Computed values

the Fe-Cu-Pt-Pd compound FeCu3PtPd4 (#42) was studied in r²SCAN, where its electronic DOS in a window of about ±0.4 eV centered on the Fermi energy equals 0.524 states/eV per atom, its spin polarization near the Fermi level equals -28.33 %, its largest atomic spin magnetic moment equals 3.459 μB and its energy of mixing ΔE_mix (reference states: FePt4Pd4 and FeCu4Pd4, both in space group I4/mmm) equals -28.78 meV per atom. Within OFR2, a Cd atom occupying an Al lattice site (Cd_Al) in Nb-Ni-Al compound NbNi2Al (#194) (on 1 of 8 sublattice sites) (remark: doubtful: the average over energy may be far from the value at the Fermi level itself, and can even change the other way) is found to have an electronic DOS in a window of about ±0.4 eV centered on the Fermi energy of 0.585 states/eV per atom. Within GGA-PBEsol, a Ca atom occupying a Sr lattice site (Ca_Sr) (site 2 of 2) in Ba-Sr-Cu compound BaSr2Cu (#160) (on 1 of 14 sublattice sites) is found to have an electronic DOS in a window of about ±0.4 eV centered on the Fermi energy of 1.042 states/eV per atom. Within HSE06+D3(BJ), HfZr3Se6Te2 (#156) is found to have an electronic DOS in a window of about ±0.4 eV centered on the Fermi energy of 0.131 states/eV per atom. Within SG4, F substituting for O (3-fold site) in SrCu2O3 (Cmmm) (16.7% F) is found to have an electronic DOS in a window of about ±0.4 eV centered on the Fermi energy of 0.323 states/eV per atom. Within HSE06, a neutral vacant Ga site (Va_Ga) in zirconium nickel gallium antimonide (Zr2Ni4GaSb) (#164) (32-atom simulation cell) is found to have an electronic DOS in a window of about ±0.4 eV centered on the Fermi energy of 0.431 states/eV per atom. Within OFR2, a Bi atom occupying an As lattice site (Bi_As) in B1 InAs (on 1 of 16 sublattice sites) (remark: doubtful) is found to have an electronic DOS in a window of about ±0.4 eV centered on the Fermi energy of 0.547 states/eV per atom. the Sc-Pt-Ni compound Sc2Pt9Ni (#123) was studied in GGA-PBEsol, where its electronic DOS in a window of about ±0.4 eV centered on the Fermi energy equals 0.990 states/eV per atom. A Ge atom occupying a Ga lattice site (Ge_Ga) in La-Rh-Pd-Ga compound LaRhPdGa2 (#119) (on 1 of 10 sublattice sites) was studied in r²SCAN, where its electronic DOS in a window of about ±0.4 eV centered on the Fermi energy equals 0.598 states/eV per atom. A neutral Nb-on-Mo antisite in NbMoSe4 (R3m) (24-atom cell) was studied in r²SCAN, where its electronic DOS in a window of about ±0.4 eV centered on the Fermi energy equals 0.540 states/eV per atom. A neutral vacant Mo site (Va_Mo) (site 1 of 2) in hafnium titanium molybdenum nitride (HfTiMo2N2) (#6) (24-atom simulation cell) was studied in GGA-PBEsol (remark: doubtful: the average over energy may be far from the value at the Fermi level itself, and can even change the other way), where its electronic DOS in a window of about ±0.4 eV centered on the Fermi energy equals 0.502 states/eV per atom. Within GGA-PBEsol, the Ta-Nb-Pd-Pt compound Ta6Nb6Pd3Pt (#146) is found to have an electronic DOS in a window of about ±0.4 eV centered on the Fermi energy of 1.034 states/eV per atom and an energy of mixing ΔE_mix (reference states: Ta3Nb3Pt2 and Ta3Nb3Pd2, both in space group R32) of -0.210 meV per atom. the Mn-Co-Sn-Pb compound Mn4Co8Sn3Pb (#221) was studied in GGA-PBEsol, where its electronic DOS in a window of about ±0.4 eV centered on the Fermi energy equals 0.464 states/eV per atom, its spin polarization near the Fermi level equals 42.77 %, its largest atomic spin magnetic moment equals 3.191 μB, its E_MCA (positive: easy axis, negative: easy plane) equals 0.000 meV per atom, its uniaxial magnetocrystalline anisotropy constant Ku (positive for easy axis) equals 0.000 MJ/m³ and its atomic orbital magnetic moment (most magnetic element) equals 0.020 μB. cobalt boride (CoB) (#62) was studied in GGA-PBEsol, where its electronic DOS in a window of about ±0.4 eV centered on the Fermi energy equals 0.379 states/eV per atom, its Hill shear modulus equals 163.1 GPa, its Young's modulus E in the Hill approximation equals 420.3 GPa, its Poisson's ratio (Voigt–Reuss–Hill average) equals 0.288, its longitudinal sound velocity vl (polycrystalline) equals 8.435 km/s and its S-wave velocity of the polycrystalline material equals 4.602 km/s. Within TM, Ti6Ir7Al16 (Fm-3m) is found to have an electronic DOS in a window of about ±0.4 eV centered on the Fermi energy of 0.556 states/eV per atom. SrY2Al9 (R-3m) was studied in MS-PBEl, where its electronic DOS in a window of about ±0.4 eV centered on the Fermi energy equals 0.419 states/eV per atom.